Calculated properties

Crystal  Space group  System  Method  Work function φ [eV]
cubic BaTaO3  Pm-3m  (111) facet  DFT-r2SCAN  2.44
Nb3W2Si3C  P4/mmm  (111) surface  r²SCAN+rVV10  4.45